Computed values

## PbTiO3 (C2/m), (010) surface, 3.8 Å film
DFT-LDA results
EA: 3.0 eV

## (001)-oriented ZrKF5 surface (No. 71), 9.1 Å thick layer
DFT (PBEsol) results
EA: 3.4 eV

## (11-20)-oriented AlIn2NAs2 surface (No. 156), 7.9 Å thick layer
SG4 results
EA: 4.3 eV

## AsP (No. 10), sheet, thickness 1 layer
PBEsol+D3(BJ) results
EA: 4.1 eV